DFT results

SrFe12O19 [P63/mmc]
functional: r2SCAN+rVV10
remark: doubtful: the average over energy may be far from the value at the Fermi level itself, and can even change the other way
density of states within about 0.4 eV of the Fermi level: 0.304 states/eV per atom
spin polarisation near the Fermi level: -14.84 %

Ta9MoNb2C6 [#156], two widely spaced dopants
functional: r²SCAN
density of states within about 0.4 eV of the Fermi level: 0.310 states/eV per atom

AlB2-type CrB2, rhodium replacing chromium, site fraction 1/8
functional: GGA-PBEsol
remark: doubtful
density of states within about 0.4 eV of the Fermi level: 0.557 states/eV per atom
spin polarisation near the Fermi level: 32.96 %
net spin moment of the cell: 7.41 μB
largest spin moment on one atom: 1.509 μB

Zr2Ti2CuAg [#6]
functional: LDA
density of states within about 0.4 eV of the Fermi level: 0.904 states/eV per atom

C49-TiSi2
functional: r2SCAN+SOC
density of states within about 0.4 eV of the Fermi level: 0.262 states/eV per atom

Pt2Cu4Al9 [#146], lead replacing platinum (site 2 of 2), site fraction 1/4
functional: WC
density of states within about 0.4 eV of the Fermi level: 0.285 states/eV per atom

orthorhombic MoB
functional: r²SCAN
density of states within about 0.4 eV of the Fermi level: 0.412 states/eV per atom

rock-salt InP [Fm-3m], Hf substituting for In, 25% Hf
functional: LDA
density of states within about 0.4 eV of the Fermi level: 0.300 states/eV per atom

AuAg15In4 [#123], neutral gold on the indium site (site 1 of 2), 40-atom supercell
functional: EV93
density of states within about 0.4 eV of the Fermi level: 0.291 states/eV per atom

TiTaMoRu [#216], tungsten replacing molybdenum, site fraction 1/8
functional: HSE
density of states within about 0.4 eV of the Fermi level: 0.592 states/eV per atom

V3Mo5N8 [#10]
functional: optB88-vdW
density of states within about 0.4 eV of the Fermi level: 0.381 states/eV per atom

ZrNbAl4 [#216]
functional: WC
density of states within about 0.4 eV of the Fermi level: 0.430 states/eV per atom

Pd2Au7CuSn6 [#6], silver replacing gold (site 5 of 7), dopant: Ag, 7.14%
functional: GGA-PBEsol
remark: doubtful: the cells may differ in a second way, such as a distortion that only some of them made, so their differences needn't come from the stated change
density of states within about 0.4 eV of the Fermi level: 0.345 states/eV per atom

La3Rh2In2Ga [Amm2]
functional: HSEsol
density of states within about 0.4 eV of the Fermi level: 0.579 states/eV per atom
energy of mixing from La3Rh2In3 and La3Rh2Ga3 in the P-62m structure: -2.050 meV/atom

L21 NbCo2Al, silver replacing niobium, site fraction 1/8
functional: GGA-PBEsol
density of states within about 0.4 eV of the Fermi level: 0.617 states/eV per atom
spin polarisation near the Fermi level: 15.22 %
net spin moment of the cell: 11.85 μB
largest spin moment on one atom: 0.821 μB

Hf3Ta2NbC6 [#156], vanadium replacing tantalum (site 1 of 2), site fraction 1/6
functional: rev-vdW-DF2
density of states within about 0.4 eV of the Fermi level: 0.267 states/eV per atom